Calculations on the Si–vacancy complex (SiN–VN) in beta-Si3N4 (charge -1, spin 1/2, on the N site with 3 Si at a mean 1.74 Å and the N site with 3 Si at a mean 1.74 Å, about C1 symmetry, nucleus: N with 3 Si at 1.71 to 1.76 Å, 1.76 Å from the atom with the most spin) with DD-PBE0 on HSE06 geometries (remark: this charge is never the stable one) yield an isotropic ¹⁴N hyperfine coupling a of 5.79 MHz, an axial ¹⁴N hyperfine coupling b (A∥ = a + 2b) of 1.14 MHz, a quadrupole coupling eQVzz/h of ¹⁴N of -2.55 MHz and a net spin on the atom (in its Voronoi cell) of 0.023 electrons.